[r2SCAN+rVV10] orthorhombic barium iodide: computed smallest valence-to-conduction band separation at the same k-point = 3.66 eV, computed electronic band gap Eg with SOC included = 3.34 eV